formula  symmetry  case  theory  result
elemental ruthenium  P63/mmc, No. 194  atomic iodine adsorbed on the (0001) surface, unreconstructed, with the A step (close-packed, with a square microfacet), on the vicinal (01-19) surface with terraces 10.5 Å wide on average, between A and B steps in turn, one I per 8.1 Å of step, with I at the step, bonded to 1 Ru of the step's foot, 2 Ru of the terrace and 1 Ru of the step's edge  DFT (PBEsol)  z − z(unrelaxed step edge) 0.10 Å; lateral distance from the unrelaxed step edge (positive towards the lower terrace) 2.90 Å; nearest I–Ru separation 2.66 Å
copper  Fm-3m, No. 225  platinum impurity atom on the (111) facet, surface: vicinal (332) (unreconstructed), step: B (close-packed, triangular microfacet), terrace width: 11.7 Å, coverage: 1 Pt/7.6 Å of step, configuration: step-attached adatom  DFT (PBEsol)  z − z(unrelaxed step edge) -0.11 Å; lateral distance from the unrelaxed step edge (positive towards the lower terrace) 2.08 Å; nearest Pt–Cu separation 2.45 Å
wolfram  Im-3m, No. 229  manganese impurity atom on the (110) facet, stepped (5 4 -1) surface without reconstruction, 11.6 Å terraces, steps parallel to [1-11], one step-edge W replaced by Mn every 8.2 Å along the step  DFT (PBEsol)  z − z(unrelaxed step edge) -0.27 Å; lateral distance from the unrelaxed step edge (positive towards the lower terrace) -0.18 Å; nearest Mn–W separation 2.44 Å
NiAl  Pm-3m  adsorbed atomic O on the (110) surface, unreconstructed, with the step along [1-11], on the vicinal (5 4 -1) surface with terraces 10.5 Å wide, one O per 9.9 Å of step, with O at the step, bonded to 1 Al of the step's foot, 1 Al of the step's edge, 1 Al of the terrace and 1 Ni of the step's foot  DFT (PBEsol)  z − z(unrelaxed step edge) -0.71 Å; lateral distance from the unrelaxed step edge (positive towards the lower terrace) 1.87 Å; nearest O–Al separation 1.92 Å
ruthenium monoaluminide  Pm-3m, No. 221  atomic carbon adsorbed on the (110) surface, C at the step of the unreconstructed (5 4 -1) vicinal (step line [1-11], 10.9 Å terraces, 10.3 Å of step per C), neighbours 1 edge Ru, 1 terrace Ru, 1 foot Ru and 1 foot Al  DFT (PBEsol)  z − z(unrelaxed step edge) -0.85 Å; lateral distance from the unrelaxed step edge (positive towards the lower terrace) 1.96 Å; nearest C–Ru separation 1.94 Å
molybdenum  Im-3m, No. 229  magnesium impurity atom on the (110) facet, surface: vicinal (5 4 -1), unreconstructed, step direction: [1-11], terrace width: 11.5 Å, line density: 1 Mg per 8.1 Å of step, site: step foot, top layer, substituting Mo  DFT (PBEsol)  z − z(unrelaxed step edge) -1.98 Å; lateral distance from the unrelaxed step edge (positive towards the lower terrace) 1.44 Å; nearest Mg–Mo separation 2.77 Å